{"formula": "amorphous Hf-Al-O-N (cation ratio Hf:Al = 51:49, N/(N+O) = 0.14)", "xc": "r2SCAN+rVV10", "remark": "a learned potential made the glass; this method failed its lab check; its conductivities tend to be low", "100 K thermal conductivity by the Allen-Feldman (AF) method [W/m-K]": 0.368, "150 K thermal conductivity by the Allen-Feldman (AF) method [W/m-K]": 0.547, "200 K thermal conductivity by the Allen-Feldman (AF) method [W/m-K]": 0.694, "250 K thermal conductivity by the Allen-Feldman (AF) method [W/m-K]": 0.806, "400 K thermal conductivity by the Allen-Feldman (AF) method [W/m-K]": 0.998, "500 K thermal conductivity by the Allen-Feldman (AF) method [W/m-K]": 1.06}
{"formula": "amorphous Hf53Ba35Zr12 oxide", "xc": "r2SCAN+rVV10", "remark": "a learned potential made the glass; this method failed its lab check; its conductivities tend to be low", "diffuson thermal conductivity (Allen-Feldman) at room temperature [W/m-K]": 0.590, "thermal diffusivity α at room temperature [mm²/s]": 0.282}
{"formula": "amorphous GaSiWOx (Ga:Si:W = 51:30:19)", "xc": "r2SCAN+rVV10", "remark": "a learned potential made the glass", "mean Born charge of Ga [e]": 2.95, "mean Born charge of O [e]": -1.75, "mean Born charge of Si [e]": 3.36, "mean Born charge of W [e]": 4.73}
{"formula": "amorphous Si77K23 oxide", "xc": "r2SCAN+rVV10", "remark": "a learned potential made the glass", "density [g/cc]": 2.24}
{"formula": "amorphous GaO (atomic ratio Ga:O = 40:60)", "case": "B substitutional on Ga (BGa), average over sites", "xc": "HSE06", "remark": "this method failed its lab check; a learned potential made the glass; the carrier often lies away from the defect", "charge-state transition level (+/0) referenced to the VBM [eV]": 0.89, "charge-state transition level (+/0) under the CBM [eV]": 2.86}
{"formula": "Ti–Al–P glass (65 at.% Ti, 17 at.% Al and 18 at.% P)", "xc": "r²SCAN", "remark": "a learned potential made the glass; not converged", "Seebeck coefficient at room temperature [μV/K]": -0.1}
{"formula": "amorphous Si-Al-O-N (cation ratio Si:Al = 95:5, N/(N+O) = 0.5)", "xc": "r2SCAN+rVV10", "remark": "a learned potential made the glass", "density [g/cc]": 2.798, "Young modulus [GPa]": 167.387, "average cation CN": 4.018, "average nearest-neighbor bond length [Å]": 1.702, "formation energy [eV per atom]": -1.905}
{"formula": "amorphous Mo–W–B–N (44 at.% Mo, 6 at.% W, 40 at.% B and 10 at.% N)", "xc": "r²SCAN", "remark": "a learned potential made the glass", "harmonic specific heat at 100 K [kJ/(kg K)]": 0.140, "harmonic specific heat at 150 K [kJ/(kg K)]": 0.206, "harmonic specific heat at 200 K [kJ/(kg K)]": 0.256, "harmonic specific heat at 250 K [kJ/(kg K)]": 0.293, "harmonic specific heat at room temperature [kJ/(kg K)]": 0.321, "harmonic specific heat at 400 K [kJ/(kg K)]": 0.357}
{"formula": "amorphous HfZrAlOx (Hf:Zr:Al = 40:36:24)", "xc": "r²SCAN", "remark": "a learned potential made the glass", "DC dielectric constant": 19.605}
{"formula": "amorphous Hf-Zr-Si-O-N (cation ratio Hf:Zr:Si = 71:19:10, N/(N+O) = 0.32)", "xc": "r²SCAN", "remark": "a learned potential made the glass", "DC dielectric constant": 22.741}
{"formula": "amorphous Ge38Ga27Se35", "xc": "r2SCAN with HSE06's shift", "remark": "a learned potential made the glass", "real part of the refractive index at 1550 nm": 3.526}
{"formula": "amorphous Hf59Y31Ta10 oxide", "xc": "r2SCAN+rVV10", "remark": "a learned potential made the glass; this method failed its lab check; its conductivities tend to be low", "600 K thermal conductivity by the Allen-Feldman (AF) method [W/m-K]": 0.977}